First-principles data

revPBE predicts that ScInN$_2$ (P$\bar{4}$m2) has a lowest optical phonon at the zone centre (negative if imaginary) of 158.2 cm⁻¹.
PET-MAD-S 1.6+D3(BJ) (machine-learned potential) gives AuScCl$_4$ (C2/m) (pressure: 3 GPa) a lowest optical phonon at the zone centre (negative if imaginary) of -70.20 cm⁻¹.
MACE-MPA-0 (machine-learned potential) predicts that TiMo$_2$N$_3$ (P$\bar{6}$m2) has a lowest optical phonon at the zone centre (negative if imaginary) of 73.78 cm⁻¹.
PET-OMAD-S (machine-learned potential) gives Cd$_3$HgSe$_3$Te (P3m1) a lowest optical phonon at the zone centre (negative if imaginary) of 20.15 cm⁻¹.
optB88-vdW predicts that wurtzite GaN (P63mc) (+1.2% uniaxial strain along [1-100]) has a lowest optical phonon at the zone centre (negative if imaginary) of 133.4 cm⁻¹.
GGA-PBEsol gives TiMoRu2 (P4/mmm) a lowest optical phonon at the zone centre (negative if imaginary) of 133.9 cm⁻¹.
r²SCAN predicts that B2 CaTl (shear strain of +2.25% between the [001] and [110] directions) has a lowest optical phonon at the zone centre (negative if imaginary) of 124.6 cm⁻¹.
PET-OMat-S+D3(BJ) (machine-learned potential) gives Sb$_6$S$_2$Se$_3$Te$_4$ (Cm) a lowest optical phonon at the zone centre (negative if imaginary) of 37.37 cm⁻¹.
MACE-MPA-0 (machine-learned potential) predicts that Li4Ag2ZnGa (R3m) has a lowest optical phonon at the zone centre (negative if imaginary) of 62.52 cm⁻¹.
GGA-PBEsol gives beta-Sn3N4 (P63/m) a lowest optical phonon at the zone centre (negative if imaginary) of 28.58 cm⁻¹.
PET-MAD-S 1.6 (machine-learned potential) predicts that HfNb$_4$C$_2$N$_3$ (R$\bar{3}$m) has a lowest optical phonon at the zone centre (negative if imaginary) of 84.14 cm⁻¹.
PET-OMAD-S (machine-learned potential) predicts that SiGe$_9$ (Cm) has a lowest optical phonon at the zone centre (negative if imaginary) of 69.62 cm⁻¹.